{"compound": "IrCu3", "space_group": "P4/nmm", "system": "(100) surface, 6.7 Å film", "method": "SG4", "electronic density of states near the Fermi level (within about 0.2 eV) [states/eV per atom]": 0.790}
{"compound": "Co3Ni2Pd", "space_group": "#187", "system": "neutral Co-on-Pd antisite defect (CoPd), 54-atom cell, from the pure elements", "method": "r2SCAN+rVV10", "remark": "doubtful: it includes the strain energy of another functional's geometry", "formation energy E_f [eV]": -0.52}
{"compound": "A15 Cr3Ge", "system": "Cd replacing Ge (CdGe), 1 in 8", "method": "r2SCAN", "a-axis length [Å]": 4.569, "⟨d⟩ from the doped site to its 12 NNs [Å]": 2.621, "per-atom volume change ΔV/V_0 [%]": 1.530}
{"compound": "O5Sc2Sr2", "space_group": "#12", "system": "(010)-oriented surface, 8.2 Å film", "method": "r2SCAN", "E_vac − E_CBM [eV]": 1.03}
{"compound": "CNNbTa", "space_group": "#156", "method": "r2SCAN", "electronic density of states near the Fermi level (within about 0.4 eV) [states/eV per atom]": 0.498}
{"compound": "monoclinic wolframite-type copper tungstate", "space_group": "#13", "system": "(001)-oriented surface, 7.5 Å film", "method": "r2SCAN", "remark": "not the ground state", "ionization energy [eV]": 7.98}
{"compound": "Mo3Ir", "space_group": "Pm-3n", "system": "Zn substituting for Ir, 1 in 8", "method": "PET-OMat-S (machine-learned potential)", "ΔE_sub [eV]": 0.61}
{"compound": "BaSiF6", "space_group": "Fm-3m", "method": "r2SCAN-L", "m_e* [m0]": 0.64}
{"compound": "AgRuScY", "space_group": "#99", "method": "PBEsol", "electronic density of states near the Fermi level (within about 0.4 eV) [states/eV per atom]": 0.564}
{"compound": "Al6PtRh5", "space_group": "#65", "system": "neutral Rh vacancy (VRh) (site 3 of 3), 36-atom cell", "method": "HSE12s", "electronic density of states near the Fermi level (within about 0.4 eV) [states/eV per atom]": 0.240}
{"compound": "calcium orthostannate", "space_group": "#55", "system": "Bi replacing Ca (BiCa), 1 in 8", "method": "MS1", "remark": "doubtful: it includes the strain energy of another functional's geometry", "ΔE_sub [eV]": 6.50}
{"compound": "ordered Hf0.6Ti0.4Se2", "space_group": "#164", "system": "Cl replacing Se (ClSe) (site 3 of 5), 1 in 30", "method": "r2SCAN+D3(BJ)", "ΔE_sub [eV]": -0.52}
{"compound": "Sr6AlGaO2", "space_group": "Fm-3m", "method": "WC", "calculated bandgap [eV]": 0.00}
{"compound": "AlRu6Zr5", "space_group": "#71", "method": "LDA", "electronic density of states near the Fermi level (within about 0.4 eV) [states/eV per atom]": 0.310}
{"compound": "Ag2GaSiSr", "system": "(100)-oriented slab, about 9 Å thick (on the ordered crystal's own axes), with Zn for the outermost Ag", "method": "r2SCAN", "E_vac − E_F [eV]": 3.65}
{"compound": "BiBrCaS2", "space_group": "#12", "system": "(010)-oriented surface, 6.0 Å film", "method": "HSE06", "E_vac − E_CBM [eV]": 3.67}
{"compound": "Ag2NbPd5", "space_group": "#139", "system": "Au replacing Pd (AuPd) (next to 4 Ag, 2 Nb and 6 Pd), 1 in 20", "method": "HSEsol", "electronic density of states near the Fermi level (within about 0.4 eV) [states/eV per atom]": 0.347}
{"compound": "Ca2O4Pd", "space_group": "#227", "method": "r2SCAN", "remark": "doubtful: the cell is unstable against strain in DFT", "C11 [GPa]": -1894, "C12 [GPa]": 1121, "C44 [GPa]": 17.68}
{"compound": "Nb2S8SnZr", "space_group": "#156", "system": "neutral S vacancy (VS) (site 3 of 8), 48-atom cell", "method": "LDA", "electronic density of states near the Fermi level (within about 0.4 eV) [states/eV per atom]": 0.459}
{"compound": "Cu2InSn", "space_group": "#59", "method": "HSE12s", "electronic density of states near the Fermi level (within about 0.2 eV) [states/eV per atom]": 0.292}
{"compound": "2H-silver nickelate", "space_group": "#194", "system": "neutral O vacancy (VO), 32-atom cell, from the pure elements", "method": "r2SCAN", "remark": "doubtful: the cells may differ in a second way, such as a distortion that only some of them made, so their differences needn't come from the stated change", "formation energy E_f [eV]": 2.10}
{"compound": "MgZnGa2Al2O8", "space_group": "Imm2", "method": "RPA@r2SCAN", "remark": "doubtful: it includes the strain energy of another functional's geometry", "heat of formation [eV per atom]": -2.71}
{"compound": "Ag4In", "space_group": "#87", "system": "Li replacing Ag (LiAg), 25% Li", "method": "LDA", "electronic density of states near the Fermi level (within about 0.4 eV) [states/eV per atom]": 0.277}
{"compound": "Al3Au8La3", "space_group": "#2", "system": "neutral Au vacancy (VAu) (site 4 of 4), 28-atom cell", "method": "WC", "electronic density of states near the Fermi level (within about 0.4 eV) [states/eV per atom]": 0.551}
{"compound": "SnPtS2Te2", "space_group": "Imm2", "system": "(010) surface, 7.8 Å film", "method": "PBEsol", "ionization energy [eV]": 5.12}
{"compound": "MgAg2SiS4", "space_group": "I-42m", "system": "(100) surface, 5.5 Å film", "method": "r2SCAN+D3(BJ)", "specific surface energy [J/m²]": 0.53}
{"compound": "InNi5", "space_group": "#65", "system": "(100)-oriented surface, 7.3 Å film", "method": "PBEsol", "magnetic moment per atom [μB per atom]": 0.30}
{"compound": "Ag4PdSn", "space_group": "#5", "method": "PET-MAD-S 1.6 (machine-learned potential)", "mean atomic volume [A^3/atom]": 17.7}
{"compound": "BaGd2O4", "space_group": "#227", "system": "neutral Ba interstitial (Ba_i), 28-atom cell", "method": "PBEsol", "remark": "doubtful", "total spin moment m_s of the cell [μ_B]": 55.88, "maximum local spin moment [μ_B]": 6.820}
{"compound": "MoNbSi", "space_group": "#62", "system": "(001)-oriented surface, 16.1 Å film", "method": "HSE06", "calculated bandgap [eV]": 0.00}
{"compound": "BaYAgSe3", "space_group": "Cmcm", "system": "(110) surface, 8.1 Å film", "method": "vdW-DF3-opt2", "remark": "doubtful: it includes the strain energy of another functional's geometry", "specific surface energy [J/m²]": 0.72}
{"compound": "4Hc-tantalum diselenide", "system": "C replacing Se (CSe) (site 1 of 4), 1 in 24", "method": "HSE12", "electronic density of states near the Fermi level (within about 0.4 eV) [states/eV per atom]": 0.473}